Calculated properties

We ran r²SCAN on non-crystalline IZO (Zn:In = 72:28) (remark: a learned potential made the glass) and found that its static dielectric constant is 14.0.
We ran r²SCAN+rVV10 on non-crystalline tin aluminum indium oxide (Al/(Sn+Al+In) = 0.23, In/(Sn+Al+In) = 0.19) (remark: a learned potential made the glass) and found that its density is 6.087 g/cm³, its Young's modulus is 138 GPa, its mean coordination of the cations is 5.61, its mean bond length is 2.039 Å and its formation energy is -2.06 eV/atom.
We ran r²SCAN on non-crystalline tantalum titanium niobium zirconium oxide (Ti/(Ta+Ti+Nb+Zr) = 0.19, Nb/(Ta+Ti+Nb+Zr) = 0.17, Zr/(Ta+Ti+Nb+Zr) = 0.11) (remark: a learned potential made the glass) and found that its static dielectric constant is 21.5.
We ran r²SCAN+rVV10 on non-crystalline HfZrSiON (21.6 at.% Hf, 8.7 at.% Zr, 4.5 at.% Si, 56 at.% O and 9.1 at.% N) (remark: a learned potential made the glass) and found that its density is 7.752 g/cm³, its Young's modulus is 146 GPa, its mean coordination of the cations is 5.97, its mean bond length is 2.085 Å and its formation energy is -3.29 eV/atom.
We ran r²SCAN on non-crystalline aluminum germanium silicon oxide (Ge/(Al+Ge+Si) = 0.2, Si/(Al+Ge+Si) = 0.18) (remark: a learned potential made the glass) and found that its static dielectric constant is 8.04.
We ran r²SCAN on non-crystalline lanthanum titanium silicon hafnium oxide (Ti/(La+Ti+Si+Hf) = 0.31, Si/(La+Ti+Si+Hf) = 0.19, Hf/(La+Ti+Si+Hf) = 0.17) (remark: a learned potential made the glass) and found that its static dielectric constant is 20.8.
We ran r²SCAN+rVV10 on non-crystalline Te-Ge-S (35 at.% Ge and 25 at.% S, balance Te) (remark: a learned potential made the glass) and found that its density is 4.595 g/cm³, its Young's modulus is 24.1 GPa, its mean coordination is 2.70, its mean bond length is 2.497 Å and its formation energy is -0.0694 eV/atom.
When amorphous Al62B20Si18 oxide is calculated with r²SCAN+rVV10 (remark: a learned potential made the glass), the density is 2.746 g/cm³, the Young's modulus is 111 GPa, the mean coordination of the cations is 4.18, the mean bond length is 1.713 Å and the formation energy is -3.01 eV/atom.
When non-crystalline Se-As-Sb-Si (27 at.% As, 18 at.% Sb and 11 at.% Si, balance Se) is calculated with a learned potential, the density is 4.383 g/cm³, the number density is 33.00 atoms/nm³ and the mean coordination is 2.728.
We ran r²SCAN with HSE06's shift on non-crystalline indium zinc hafnium tin oxide (Zn/(In+Zn+Hf+Sn) = 0.26, Hf/(In+Zn+Hf+Sn) = 0.2, Sn/(In+Zn+Hf+Sn) = 0.11) (remark: a learned potential made the glass) and found that its refractive index at 633 nm is 2.074.
When non-crystalline tantalum hafnium oxide (Hf/(Ta+Hf) = 0.3) is calculated with r²SCAN+rVV10 (remark: a learned potential made the glass), the density is 7.830 g/cm³, the Young's modulus is 94.6 GPa, the mean coordination of the cations is 5.85, the mean bond length is 2.005 Å and the formation energy is -3.20 eV/atom.
When amorphous Ta94Al6 oxide is calculated with r²SCAN+rVV10 (remark: a learned potential made the glass), the density is 7.320 g/cm³, the Young's modulus is 93.5 GPa, the mean coordination of the cations is 5.53, the mean bond length is 1.949 Å and the formation energy is -3.03 eV/atom.
When a-Fe-Co-B (23 at.% Co and 21 at.% B, balance Fe) is calculated with r²SCAN (remark: a learned potential made the glass), the density is 7.577 g/cm³, the mean coordination is 12.2, the mean bond length is 2.455 Å and the formation energy is 0.00687 eV/atom.
When non-crystalline tantalum silicon hafnium oxide (Si/(Ta+Si+Hf) = 0.28, Hf/(Ta+Si+Hf) = 0.08) is calculated with r²SCAN with HSE06's shift (remark: a learned potential made the glass), the theoretical Tauc gap is 4.88 eV and the refractive index at 633 nm is 1.892.
We ran r²SCAN on amorphous Si57Mg29Al14 oxide (remark: a learned potential made the glass) and found that its formation energy is -2.949 eV/atom.
When amorphous Zr50Si40Sc10 oxide is calculated with r²SCAN+rVV10 (remark: a learned potential made the glass), the density is 4.102 g/cm³, the Young's modulus is 104 GPa, the mean coordination of the cations is 5.30, the mean bond length is 1.975 Å and the formation energy is -3.35 eV/atom.
When non-crystalline C:H (35 at.% H, 1.646 g/cm3) is calculated with r²SCAN+rVV10 (remark: a learned potential made the glass), the Young's modulus is 83.4 GPa, the mean coordination is 3.20, the mean bond length is 1.435 Å, the formation energy is 0.170 eV/atom and the pressure is 1.5 GPa.
When amorphous In65Ga18Zn17 oxide is calculated with r²SCAN with HSE06's shift (remark: a learned potential made the glass), the refractive index at 633 nm is 2.101.
When amorphous Hf59Ti41 oxide is calculated with r²SCAN with HSE06's shift (remark: a learned potential made the glass), the theoretical Tauc gap is 4.18 eV and the refractive index at 633 nm is 2.213.
We ran r²SCAN on non-crystalline Sb-S-Se-Ge (31 at.% S, 28 at.% Se and 9 at.% Ge, balance Sb) (remark: a learned potential made the glass) and found that its static dielectric constant is 17.2.
When a-Co-Ta-Zr (16 at.% Ta and 12 at.% Zr, balance Co) is calculated with r²SCAN (remark: a learned potential made the glass), the density is 10.34 g/cm³, the mean coordination is 12.4, the mean bond length is 2.658 Å and the formation energy is -0.000764 eV/atom.
When amorphous Si52Ca36B12 oxynitride with 42% N is calculated with r²SCAN with HSE06's shift (remark: a learned potential made the glass), the theoretical Tauc gap is 5.10 eV and the refractive index at 633 nm is 1.788.
When amorphous Ge32Pb31Te37 oxide is calculated with r²SCAN with HSE06's shift (remark: a learned potential made the glass), the theoretical Tauc gap is 3.83 eV and the refractive index at 633 nm is 2.086.
We ran r²SCAN with HSE06's shift on amorphous Ta80Ti13Si7 oxide (remark: a learned potential made the glass) and found that its theoretical Tauc gap is 4.55 eV and its refractive index at 633 nm is 2.072.
When amorphous Sn80Ga20 oxide is calculated with r²SCAN with HSE06's shift (remark: a learned potential made the glass), the refractive index at 633 nm is 2.057.
When non-crystalline Te-Ge-Se (33 at.% Ge and 32 at.% Se, balance Te) is calculated with r²SCAN with HSE06's shift (remark: a learned potential made the glass), the refractive index at 1550 nm is 3.550.
We ran r²SCAN+rVV10 on non-crystalline lanthanum titanium niobium oxide (Ti/(La+Ti+Nb) = 0.31, Nb/(La+Ti+Nb) = 0.21) (remark: a learned potential made the glass) and found that its density is 5.411 g/cm³, its Young's modulus is 89.6 GPa, its mean coordination of the cations is 6.47, its mean bond length is 2.257 Å and its formation energy is -3.48 eV/atom.
When amorphous Hf67Sr33 oxide is calculated with r²SCAN (remark: a learned potential made the glass), the static dielectric constant is 16.0.
When non-crystalline indium gallium silicon oxide (Ga/(In+Ga+Si) = 0.25, Si/(In+Ga+Si) = 0.08) is calculated with r²SCAN+rVV10 (remark: a learned potential made the glass), the density is 6.130 g/cm³, the Young's modulus is 107 GPa, the mean coordination of the cations is 5.24, the mean bond length is 2.064 Å and the formation energy is -1.94 eV/atom.
When amorphous Zr36Nb35Ti29 oxide is calculated with r²SCAN (remark: a learned potential made the glass), the static dielectric constant is 23.5.
When non-crystalline yttrium zirconium niobium titanium oxide (Zr/(Y+Zr+Nb+Ti) = 0.18, Nb/(Y+Zr+Nb+Ti) = 0.15, Ti/(Y+Zr+Nb+Ti) = 0.12) is calculated with r²SCAN+rVV10 (remark: a learned potential made the glass), the density is 5.161 g/cm³, the Young's modulus is 109 GPa, the mean coordination of the cations is 6.41, the mean bond length is 2.194 Å and the formation energy is -3.62 eV/atom.
When a-Ni-Mg-P (36 at.% Mg and 12 at.% P, balance Ni) is calculated with r²SCAN (remark: a learned potential made the glass), the density is 5.150 g/cm³, the mean coordination is 11.8, the mean bond length is 2.673 Å and the formation energy is -0.237 eV/atom.